[ωB97M-V//ωB97X-D3(BJ)] gas-phase dissociation Mo(NtBu)Me⁺ → MoMe + NtBu⁺ (rearranged) (remark: not checked against measurements): energy of dissociation at 0 K = 3.74 eV
[DFT-r2SCAN] a-In–Ga–Zn–O with cation ratio In:Ga:Zn = 1:3:2, O atom (neighbours Ga at 1.86 Å (which has 4 O), Ga at 1.92 Å (4 O), Ga at 1.95 Å (3 O); 2.98 Å from the defect) at an O vacancy (charge 0; the missing O was bonded to 2 Ga and 1 Zn; nearest metals Ga at 1.6 Å, Ga at 1.7 Å, Zn at 1.8 Å, Ga at 3.7 Å and Zn at 3.9 Å) (remark: not checked against measurements; a learned potential made the glass; with the core hole its sign may differ): initial-state O 1s core-level binding energy shift relative to the O average in the defect-free film = 0.23 eV, initial-state O 1s core-level binding energy shift relative to the same atom in the defect-free structure = -0.10 eV
[transition-state theory on RPBE//r²SCAN+rVV10] clean Si0.5Ge0.5(001)-(2×1), reaction PH3(g) → PH2* + H* (dissociative adsorption) at the two atoms of one dimer (bare Si and bare Si), 2.46 nm² cell (remark: r2SCAN+rVV10 missed its lab check on barriers; one random arrangement of the alloy): log₁₀ of the rate of crossing the barrier from the gas, per free site, in s⁻¹, at p = 1 Torr and T = 400 °C = 1.5, log₁₀ of the rate of crossing the barrier from the gas, per free site, in s⁻¹, at p = 1 Torr and T = 600 °C = 1.7, log₁₀ of the rate of crossing the barrier from the gas, per free site, in s⁻¹, at p = 1 Torr and T = 800 °C = 1.9, log₁₀ of the rate of crossing the barrier from the gas, per free site, in s⁻¹, at p = 1 Torr and T = 1000 °C = 2.0, common logarithm of the rate constant in s⁻¹ for the adsorbed reactant to cross the barrier at 400 °C = 7.0, common logarithm of the rate constant in s⁻¹ for the adsorbed reactant to cross the barrier at 600 °C = 8.3
[DFT-r2SCAN] S_Al substitutional defect at the coincidence-site interface of RuAl(110) and cubic (3C) SiC(111) with Si termination, substituting for Al 1.4 Å from the interface plane, one solute atom per 1.64 nm², matched at 13:20 surface cells, rotated by 16.1°, SiC strained by 0.8% and -1.3% (remark: not checked against measurements; an idealized interface, with no sites tried inside the SiC; the host has moments that may be an artifact): impurity segregation energy with respect to a substitutional lattice site in bulk RuAl (negative if bound) = -1.07 eV
[PBE0-D3(BJ) on r²SCAN+rVV10 geometries] amorphous TiO2, one Ne atom, at one cell's bottleneck, in a ring of 7 Ti and 7 O atoms, centred 1.62 Å from the nearest atom of the undisturbed glass, closest contact Ne to O 2.18 Å (remark: not checked against measurements; a learned potential made the glass; bonds of the glass change; the barrier is only a lower bound for its path): activation energy for permeation, from the gas phase to the top of the easiest path through the glass = 2.29 eV, bottleneck energy of the easiest diffusion path through the glass, relative to the most stable site = 1.93 eV
[r²SCAN+rVV10] NEt3 adsorbed on 4H-SiC(0001), with one OH on each top Si atom, coverage 1.02 per nm², intact (remark: an idealized termination): total Bader charge summed over the adsorbate atoms, net of nuclear charge = 0.06 e, adsorbate-induced shift of the vacuum level = -0.52 eV
[ωB97M-V//ωB97X-D3(BJ)] electron-induced dipolar dissociation of gaseous CHClBrI into H⁻ and CClBrI⁺ (remark: not checked against measurements): thermodynamic threshold energy at 0 K = 10.90 eV
[DFT-HSE06] interstitial H near the interface of SiO2 on Si(001) under 1.5% biaxial tension, 8.2 Å into the Si from interface 1, bonded to 2 Si at charge +1, bonded to 1 Si at charge -1 (remark: one site in one model; this method missed its lab check): Hubbard U of the defect level, U_eff, with q = 0 as the middle charge state = -0.04 eV
[DFT-PBEsol] Y,Sc-codoped t-ZrO2 (P42/nmc) with 3.12% Y and 3.12% Sc on the cation sublattice and 1.56% of O sites vacant for charge compensation, stress-free, one quasi-random Zr30YScO63 cell (remark: the same calculation in r2SCAN+rVV10 missed its lab check): ε_r^S (static, mean) = 47.3, smallest principal component of the clamped static dielectric tensor = 21.2, median principal value of the static relative permittivity tensor, constant strain = 56.5, largest principal static ε_r at constant strain = 64.1
[DFT-r2SCAN] HfO2 (Pca21), Mg on Hf's site next to N on O's site, in its lowest form at each charge (remark: the supercell may bias an open shell's anisotropy; not checked against measurements): minimum eigenvalue of the elastic dipole tensor P(q = +2), electron chemical potential at the VBM (positive for a defect that expands the host) = -2.4 eV, intermediate principal value of the elastic dipole tensor (positive = expansive) for charge state +2, Fermi level at the VBM = 4.4 eV, elastic dipole tensor, max. principal value (q = +2, E_F at VBM, > 0 for expansion) = 12.1 eV
[scalar-relativistic ωB97M-V] isolated neutral O–Zr atom pair, lowest electronic state found, head-on collision, by centre-of-mass energy (remark: not checked against measurements): apsis of the collision at 1 eV = 1.284 Å, apsis of the collision at 3 eV = 1.252 Å, apsis of the collision at 10 eV = 1.168 Å, apsis of the collision at 30 eV = 1.028 Å, apsis of the collision at 100 eV = 0.834 Å, apsis of the collision at 300 eV = 0.644 Å
[transition-state theory on r²SCAN+rVV10] methylated amorphous SiO2 with 2.8 Si-CH3/nm² and 1.4 OH/nm² (model of SiOCH), reaction O-H* + Mo(PhEt)2 → O-Mo(PhEt)(PhEt·H)* (Mo(PhEt)2 = bis(ethylbenzene)molybdenum), 1.45 nm² cell, gas at 10 Pa (remark: this method missed its lab check on sticking probabilities; a lower path may exist; one patch of a glass that a learned potential made; the saddle may be that of another motion; the slab may have a lower form): Arrhenius parameter E_a for the rate constant from the adsorbed state at 250 °C = 1.42 eV, base-10 logarithm of the Arrhenius A factor for reaction from the adsorbed precursor state in s⁻¹ at 250 °C = 12.9, common logarithm of the forward reaction rate coefficient (per second, from the adsorbed state) at 250 °C = -0.8, log10 of the rate constant of the reverse reaction in s⁻¹ at 250 °C = 3.4, log10(r_fwd / s⁻¹) per site at 250 °C, reverse reaction neglected = -7.6